ordered Hf₀.₅Ti₀.₅Te₂ (space group Imma) by v2-sregTM -> average DOS within approximately ±0.4 eV of the Fermi level 0.381 states/eV per atom
H6MnO3F3 (space group R3m) by GGA-PBEsol -> average DOS within approximately ±0.4 eV of the Fermi level 0.179 states/eV per atom, spin polarisation near the Fermi level 99.96 %, maximum local spin moment 3.663 μ_B
As8Te3 (space group R-3m) by r²SCAN+rVV10 (remark: doubtful: the k-mesh, or the interpolation on it, may be too coarse) -> average DOS within approximately ±0.4 eV of the Fermi level 0.181 states/eV per atom
Co₆NiPd (space group Pm) by r²SCAN -> average DOS within approximately ±0.4 eV of the Fermi level 0.783 states/eV per atom, spin polarisation near the Fermi level -66.81 %, maximum local spin moment 1.950 μ_B
AlFe₄Si₂V (space group R3m), under uniaxial strain of -2.4% in the [0001] direction, other dimensions fixed by r²SCAN -> average DOS within approximately ±0.4 eV of the Fermi level 0.386 states/eV per atom, energy difference ΔE with respect to the unstrained lattice 9.669 meV/atom, uniaxial tensile stress (negative in compression) -12.45 GPa
Ag₅BiO₅ (space group C2/m), (001) biaxial strain, ε = +1.6% by HSE (remark: doubtful: the average over energy may be far from the value at the Fermi level itself, and can even change the other way) -> average DOS within approximately ±0.4 eV of the Fermi level 0.222 states/eV per atom
Fe2Rh5Cu (space group I4/mmm) by LDA -> average DOS within approximately ±0.4 eV of the Fermi level 1.312 states/eV per atom, maximum local spin moment 2.563 μ_B
GeMn₂Rh₃ (space group P6₃/mmc), using the Mn₂Co₃Ge cell parameters by GGA-PBEsol -> average DOS within approximately ±0.4 eV of the Fermi level 0.902 states/eV per atom, spin polarisation near the Fermi level 4.90 %, maximum local spin moment 3.267 μ_B